Formula; System; Theory; Remark; Result
(101) surface of α-cristobalite SiO2 bearing 2.4 trimethylsiloxy and 2.4 OH groups per square nanometer; "C atom (in a molecule with no bond to the surface; bonded to 3 H and O; one of 3 alike) of intact adsorbed Si(nPr)(OMe)3, at a coverage of 0.61/nm²"; HSE06 ΔSCF on r²SCAN+rVV10 geometries; "its lab check passed, but had no case like this; one of several forms of this termination"; BE(C 1s) relative to E_vac of the surface prior to adsorption (single-line experimental calibration) 291.25 eV
amorphous Al2O3 with 7.2 OH per nm²; "C atom (bonded to 3 H and C; one of 4 alike) of intact adsorbed Hf(OEt)4, coverage 0.45 per nm²"; PBEsol ΔSCF on r²SCAN+rVV10 geometries; "its lab check passed, but had no case like this; one small patch, and a learned potential made the glass; the surface is metastable, as it has a lower form; a bond of the surface opens"; BE(C 1s) relative to E_vac of the surface prior to adsorption (single-line experimental calibration) 289.73 eV
hydroxylated (-111) surface of monoclinic ZrO2 with 4.5 bridging OH groups per nm²; "C atom (bonded to 2 H, C and Ga; C-C 1.52 Å, C-Ga 2.03 Å) of intact adsorbed GaEt3, at a coverage of 0.75/nm²"; PBEsol ΔSCF on r²SCAN+rVV10 geometries; "its lab check passed, but had no case like this; a bond of the surface opens"; BE(C 1s) relative to E_vac of the surface prior to adsorption (single-line experimental calibration) 288.43 eV
Si0.5Ge0.5(100)-(2×1):Cl with one Cl per dimer atom; "C atom (in CH3AlCl; bonded to 3 H and Al) of reacted AlMe2Cl (split into CH3AlCl2 (with Cl from the slab, on Cl) and CH3 (on Si)), at a coverage of 0.82/nm²"; HSE06 ΔSCF on r²SCAN+rVV10 geometries; "its lab check passed, but had no case like this; one random arrangement of the alloy; other products may be lower"; BE(C 1s) relative to E_vac of the surface prior to adsorption (single-line experimental calibration) 288.70 eV
fluorinated monoclinic HfO2(001), with 7.6 bridging F per nm²; "C atom (bonded to H and 2 C; one of 5 alike) of intact adsorbed aniline, coverage 0.95 per nm²"; r²SCAN ΔSCF on r²SCAN+rVV10 geometries; "its lab check passed, but had no case like this; one of several forms of this termination; the surface is metastable, as it has a lower form"; BE(C 1s) relative to E_vac of the surface prior to adsorption (single-line experimental calibration) 290.15 eV
bare Ru(0001); "C atom (bonded to N and 3 C; one of 2 alike) of intact adsorbed SiH2(NHtBu)2, coverage 0.63 per nm²"; r²SCAN ΔSCF on r²SCAN+rVV10 geometries; "its lab check passed, but had no case like this; at best metastable, as a reacted form is lower"; BE(C 1s) relative to the Fermi edge with single-line experimental calibration 285.83 eV
bare θ-TaN(0001), ending in Ta; "C atom (in C4H12NSi; bonded to 3 H and N; C-N 1.46 Å) of reacted SiMe2(NMe2)2 (split into C4H12NSi (on Ta) and C2H6N (on Ta)), coverage 1.12 per nm²"; PBEsol ΔSCF on r²SCAN+rVV10 geometries; "its lab check passed, but had no case like this; the surface is metastable, as it has a lower form; other products may be lower"; BE(C 1s) relative to the Fermi edge with single-line experimental calibration 285.65 eV
Cu(111) (clean surface); "C atom (bonded to 3 H and N; one of 4 alike) of intact adsorbed W(NtBu)2(NMe2)2, at a coverage of 0.67/nm²"; r²SCAN ΔSCF on r²SCAN+rVV10 geometries; its lab check passed, but had no case like this; BE(C 1s) relative to the Fermi edge with single-line experimental calibration 285.48 eV
(2×1)-reconstructed Ge(100) surface with one Ge–OH and one Ge–H per dimer, all Ge–OH on the same side of the row; "C atom (in C2H5; bonded to 2 H and C, and to Ge of the surface) of reacted ZnEt2 (split into C2H6OZn (with OH from the slab, on O) and C2H5 (on Ge)), at a coverage of 0.78/nm²"; PBEsol ΔSCF on r²SCAN+rVV10 geometries; "its lab check passed, but had no case like this; other products may be lower"; BE(C 1s) relative to E_vac of the surface prior to adsorption (single-line experimental calibration) 288.73 eV